Calculations on PdSnBi₂ (Cmmm, no. 65) (constrained to the PdSnSb₂ lattice) with HSE06 (remark: doubtful) yield a mean Fermi velocity of 8.979 10⁵ m/s.
With PBEsol, we obtain for TaMoCo2 (Pmmm) (remark: doubtful) a mean Fermi velocity of 3.696 10⁵ m/s.
With rSCAN, we obtain for body-centered tetragonal indium metal a mean Fermi velocity of 15.97 10⁵ m/s.
Calculations on AuPbAs (P3m1, no. 156) with r2SCAN (remark: doubtful) yield a mean Fermi velocity of 9.851 10⁵ m/s.
Calculations on L12 Ag₃Mg with PBEsol (remark: doubtful) yield a mean Fermi velocity of 11.99 10⁵ m/s.
With PBEsol, we obtain for RbCoSe₂ (I-4m2, no. 119) (remark: doubtful) a mean Fermi velocity of 3.061 10⁵ m/s.
With OFR2, we obtain for Ni₂AgIn (P4/mmm, no. 123) (remark: doubtful) a mean Fermi velocity of 4.290 10⁵ m/s.
With LAK, we obtain for L12 CrPt₃ (remark: doubtful) a mean Fermi velocity of 2.968 10⁵ m/s.
With BEEF-vdW, we obtain for Cu3Au-type Pt₃Ti a mean Fermi velocity of 2.203 10⁵ m/s.
Calculations on titanium(IV) carbide (P-6m2, no. 187) with PBEsol (remark: doubtful) yield a mean Fermi velocity of 2.439 10⁵ m/s.
Calculations on CaMgLaAg (P4mm) with WC (remark: doubtful) yield a mean Fermi velocity of 3.253 10⁵ m/s.
Calculations on IrCu3 (Pmm2) with HISS (remark: doubtful) yield a mean Fermi velocity of 5.003 10⁵ m/s.
With LDA, we obtain for Ba₃La (P4/mmm, no. 123) a mean Fermi velocity of 3.205 10⁵ m/s.
Calculations on AgSn (P4/nmm, no. 129) with PBEsol (remark: doubtful) yield a mean Fermi velocity of 9.521 10⁵ m/s.
With PBEsol, we obtain for ZnRh₂In (Fm-3m, no. 225) (constrained to the LiRh₂In lattice) (remark: doubtful) a mean Fermi velocity of 6.822 10⁵ m/s.
With PBEsol, we obtain for In₂Te (P-3m1, no. 164) (remark: doubtful) a mean Fermi velocity of 8.217 10⁵ m/s.
Calculations on MgSc₂Rh (P4mm, no. 99) (at 6 gigapascals) with r2SCAN yield a mean Fermi velocity of 2.720 10⁵ m/s, a spin polarisation near the Fermi level of 29.87 % and a largest spin moment on one atom of 0.604 μB.
Calculations on Pd₂Al (I4/mmm, no. 139) with HSE06 (remark: doubtful) yield a mean Fermi velocity of 9.710 10⁵ m/s.
Calculations on ordered W₀.₅Mo₀.₅Ni (Pm, no. 6) with PBEsol (remark: doubtful) yield a mean Fermi velocity of 3.185 10⁵ m/s.
With TPSS, we obtain for Ba₂PdCu (R3m, no. 160) (remark: doubtful) a mean Fermi velocity of 3.218 10⁵ m/s.
Calculations on platinum diantimonide (Fm-3m, no. 225) with HSE03 (remark: doubtful) yield a mean Fermi velocity of 8.300 10⁵ m/s.
With HSE06, we obtain for La₂Cu (P-3m1, no. 164) (remark: doubtful) a mean Fermi velocity of 4.114 10⁵ m/s.
With LDA (VWN), we obtain for Zn₂SbTe (P-6m2, no. 187) (remark: doubtful) a mean Fermi velocity of 7.716 10⁵ m/s.
With PBEsol, we obtain for TiNbAl₂ (Fm-3m, no. 225) a mean Fermi velocity of 3.297 10⁵ m/s.